[DD-r2SCANH with spin-orbit coupling] Li₂AuF₅ (C2/c, #15): calculated band gap = 6.86 eV
[r2SCAN+rVV10] CoIr2Zn5 (Pbam): formation energy = -0.16 eV/atom
[r2SCAN+U] V2MoO6 (C2/m): volume = 10.4 Å³/atom
[r²SCAN] YbB₂C₂ (P4/mbm, #127): magnetic moment = 0.07 μB/atom
[HSE06] HgAs₂O₆ (P3̄1m, #162): magnetic moment = 0.00 μB/atom
[PBE] YCoAl (Cmcm): magnetic moment = 0.00 μB/atom
[PBE] TlLuTe₂ (R3̄m, #166): calculated band gap = 0.64 eV
[r²SCAN] LuFe₃B₂ (P6/mmm, #191): shear modulus = 95 GPa, Young's modulus = 244 GPa
[HSEsol] KHgAs (P63/mmc): density = 5.95 g/cm³, energy above competing phases = -61 meV/atom
[rev-vdW-DF2] Cu₅Te₃ (R3̄m, #166): density = 7.72 g/cm³, states at Fermi level = 0.446 per eV per atom
[r2SCAN+rVV10] CrTeI (Pmma): volume = 29.1 Å³/atom
[HSE06] Cs₂RbTlBr₆ (Fm3̄m, #225): calculated band gap = 2.76 eV
[HSE06] AcOF (R-3m): calculated band gap = 5.38 eV
[r2SCAN+rVV10] Cs₄HgAs₂ (R3̄m, #166): magnetic moment = 0.00 μB/atom
[r2SCAN+rVV10] AgSn₂SbTe₄ (P4/mmm, #123): density = 6.87 g/cm³, energy above competing phases = 51 meV/atom, cohesive energy = 3.02 eV/atom, states at Fermi level = 0.19 per eV per atom
[r²SCAN] copper gallium sulfide (Cm, #8): formation energy = -0.69 eV/atom